DFT results

non-crystalline InGaZnO₄ formed by cooling at 3 kelvin per picosecond, O atom (bonded to 3 In and 1 Ga; 3.94 Å from the defect) at interstitial H (charge +1; as a hydroxyl; nearest metals Ga at 2.3 Å, In at 2.5 Å, In at 2.8 Å, In at 3.1 Å and Zn at 3.2 Å) by r2SCAN (remark: not checked against measurements; a learned potential made the glass; without the cell's charged background, about 0.2 eV higher per unit of positive charge; with the core hole its sign may differ) -> initial-state O 1s binding-energy shift (relative to its element's mean in the defect-free film) -0.16 eV, initial-state O 1s binding-energy shift (relative to the same atom without the defect) 0.08 eV